Computed values

formula	space group	system	theory	result
La4Zn	I4/mmm	-	r2SCAN meta-GGA	maximum magnetic moment on an individual atom 0.26 μ_B
SbF3	Ama2	-	r2SCAN meta-GGA	magnetization M 0.00 μ_B/atom
BaHgSbH	P3m1	element: Ba	r2SCAN meta-GGA	minimum frequency of the Γ-point optical and cell-doubling zone-boundary phonons (r2SCAN) 28 1/cm
CsRbCoH5	Ama2	-	r2SCAN meta-GGA	formation energy from the elements -0.19 eV per atom